According to r²SCAN with HSE06 band edges, a F antisite on the O site (F_O) in monoclinic yttrium oxyfluoride (P2₁/c) (in the growth that favours it most) has a formation energy (E_F = E_g/2) of -1.24 eV.